DFT results

Crystal & System & Method & Remark & EB(C 1s) (EF = 0, calibrated to one experimental line) [eV] \\
\hline
uncovered (0001) face of ruthenium & C atom (bonded to 2 H, C and Si) of intact adsorbed (3-aminopropyl)triethoxysilane, adsorbed at an areal density of 0.63/nm² & RPBE ΔSCF on r2SCAN+rVV10 geometries & its lab check passed, but had no case like this & 284.51 \\
bare cubic TaN(100), distorted & C atom (bonded to H and 2 C; one of 2 alike) of intact adsorbed CoCp2, coverage 0.65 per nm² & r2SCAN ΔSCF on r2SCAN+rVV10 geometries & its lab check passed, but had no case like this; the thin slab distorts; the surface is metastable, as it has a lower form; partly dissociated, with a bond stretched by over 18%; the slab is probably too thin, so it may be 0.4 eV off & 284.53 \\